hexagonal Cu2Si (copper silicide) (space group P6_3/mmc, No. 194), under 6 GPa pressure
functional: PBEsol
density of states within about 0.2 eV of the Fermi level: 0.279 states/eV per atom